First-principles data

HSE06 predicts that the Ti_Al-Zn_Al complex in AlN (charge -1, spin 1/2, about Cs symmetry, nucleus: Al with 4 N at 1.87 to 1.91 Å, 3.19 Å from the atom with the most spin, mean of 2 alike) has a quadrupole coupling constant C_Q(²⁷Al) of -2.85 MHz, a η_EFG of 0.89, a net spin within the atom's Voronoi cell of 0.006 electrons, an atomic s spin population ρ_s (PAW sphere) of 0.001 electrons, a site-projected net spin of p character (PAW sphere) of 0.002 electrons and a d-orbital spin population in the atom's PAW sphere of 0.001 electrons.